DFT results

When the cobalt manganese selenide CoMn2Se4 in C2/m is calculated with r²SCAN, the minimum Co–Se interatomic distance is 2.46 angstrom and the minimum Mn–Se interatomic distance is 2.54 angstrom.

When the barium strontium boride Ba2SrB18 in P4/mmm is calculated with r²SCAN, the closest B–B contact distance is 1.70 angstrom, the minimum Sr–B interatomic distance is 3.10 angstrom and the minimum Ba–B interatomic distance is 3.13 angstrom.

We ran r²SCAN on Sn2O(CO3) in P212121 and found that its minimum C–O interatomic distance is 1.28 angstrom and its minimum Sn–O interatomic distance is 2.11 angstrom.

We ran r²SCAN+rVV10 on the sodium praseodymium holmium selenide Na2PrHoSe4 in P2/m and found that its minimum Ho–Se interatomic distance is 2.86 angstrom, its minimum Pr–Se interatomic distance is 2.96 angstrom and its minimum Na–Se interatomic distance is 2.97 angstrom.

We ran r²SCAN on intermetallic La2AgGa7 in P4mm and found that its closest Ga–Ga contact distance is 2.47 angstrom, its minimum Ag–Ga interatomic distance is 2.52 angstrom and its minimum La–Ga interatomic distance is 3.34 angstrom.

When Ag2Te4O11 in P-1 is calculated with r²SCAN, the minimum Te–O interatomic distance is 1.89 angstrom and the minimum Ag–O interatomic distance is 2.43 angstrom.

We ran r²SCAN on Rb3(B12H12)I in R-3m and found that its minimum B–H interatomic distance is 1.20 angstrom, its minimum Rb–H interatomic distance is 3.03 angstrom and its minimum H–I interatomic distance is 3.45 angstrom.

We ran r²SCAN on the platinum germanide Pt2Ge3 in P63/mmc and found that its minimum Pt–Ge interatomic distance is 2.51 angstrom.

When intermetallic Nb2Pd9Al in P4/mmm is calculated with r²SCAN, the minimum Nb–Pd interatomic distance is 2.72 angstrom, the minimum Pd–Al interatomic distance is 2.77 angstrom and the closest Pd–Pd contact distance is 2.77 angstrom.

We ran r²SCAN on V2FeCoIr2Al2 in P-4m2 and found that its minimum Co–Al interatomic distance is 2.55 angstrom, its minimum Ir–Al interatomic distance is 2.55 angstrom, its minimum V–Fe interatomic distance is 2.55 angstrom and its minimum V–Ir interatomic distance is 2.55 angstrom.

We ran r²SCAN on CaMg6Al in Amm2 and found that its minimum Mg–Al interatomic distance is 2.97 angstrom, its closest Mg–Mg contact distance is 3.02 angstrom and its minimum Ca–Al interatomic distance is 3.20 angstrom.

When Li2Zn(CO3)2 in R-3 is calculated with r²SCAN, the minimum C–O interatomic distance is 1.29 angstrom, the minimum Li–O interatomic distance is 1.96 angstrom and the minimum Zn–O interatomic distance is 2.09 angstrom.

We ran r²SCAN+rVV10 on SrCa5Se6 in C2/m and found that its minimum Ca–Se interatomic distance is 2.92 angstrom and its minimum Sr–Se interatomic distance is 3.05 angstrom.

We ran r²SCAN on intermetallic Ba3Mg20In14 in Pm-3m and found that its minimum Mg–In interatomic distance is 2.94 angstrom and its minimum Ba–Mg interatomic distance is 3.69 angstrom.

We ran r²SCAN on Ac5Pd2O12 in C2/m and found that its minimum Pd–O interatomic distance is 1.99 angstrom and its minimum Ac–O interatomic distance is 2.49 angstrom.

We ran r²SCAN+rVV10 on the barium lanthanum sulfide BaLa4S6 in Cmcm and found that its minimum La–S interatomic distance is 2.77 angstrom and its minimum Ba–S interatomic distance is 3.07 angstrom.